Computed values

At the r²SCAN+D3(BJ) level, KMg2Cd2As3 [R-3m] shows a calculated Eg of 0.6 eV.
According to hybrid DFT (HSE06), CaGe2 [P-3m1] has a density of states within about 0.4 eV of the Fermi energy of 0.173 states/eV per atom.
According to BEEF-vdW, Fe_Co in TaNbRu₅Co [P4/mmm] (substitution level 1/4) has a density of states within about 0.4 eV of the Fermi energy of 1.107 states/eV per atom, a spin polarization P close to the Fermi level of 0.61 % and a highest spin magnetic moment among all atomic sites of 1.905 μB.
At the HSE06+D3 level, SrHI [P4/nmm] shows a cell parameter a of 4.264 Å, a cell parameter along the c axis of 8.883 Å, a ρ of 4.433 g cm⁻³, a mean NN distance of 2.797 Å and an average spacing between adjacent layers of 8.883 Å. As measured, it has a = 4.371, c = 8.45 Å (PbFCl type) and a density of 4.43 g/cm³ (PbClF type, 298 K).
At the optB88-vdW level, a (100)-oriented Nb₂IrSi₂ surface [P4/mbm] (t_film = 6.1 Å) shows a calculated Eg of 0.0 eV.
According to HSEsol, a (100)-oriented LaGa₃Al surface [I4mm] (t_film = 6.7 Å) has a calculated Eg of 0.0 eV.
At the r²SCAN+D3(BJ) level, ordered PtS₀.₇₅Se₀.₇₅Te₀.₅ [P1] shows a cell parameter a of 3.737 Å, a length of lattice vector b of 6.466 Å and a cell parameter along the c axis of 11.04 Å.
According to DFT (r2SCAN), Ga2AlNP2 [Cm] has a cell parameter a of 12.31 Å, a length of lattice vector b of 3.625 Å and a cell parameter along the c axis of 10.24 Å.
At the PET-OMat-S (machine-learned potential) level, V_Si (q = 0) in USiSe [I4/mmm] (30-site supercell, all Δμ = 0 relative to the elemental phases) shows a formation energy E_f of 1.6 eV.
At the LDA+SOC level, Mn₅Ga₆ [Immm] shows a net spin moment of 1.1 Bohr magnetons per atom.
According to DFT (PBEsol), Xeᵢ (q = 0) in CsCdVCl₆ [P312] (periodic cell with 27 atoms) has a M_tot per cell of 6 μB and a highest spin magnetic moment among all atomic sites of 1.752 μB.
According to DFT (r2SCAN), a neutral Sc vacancy (4-fold site) in MgYSc4Se8 [R3m] (28-atom cell, from the pure elements) has a formation energy E_f of 3.0 eV.